| Formula | Case | Functional | Remark | Segregation energy relative to a substitutional site in bulk Cu (negative = favorable segregation) [eV] |
|---|---|---|---|---|
| Pt at the Σ5 (210)[001] symmetric tilt grain boundary in fcc Cu | substituting on the most compressed Cu site, one solute atom per 0.86 nm² | r²SCAN | this method missed its lab check | 0.01 |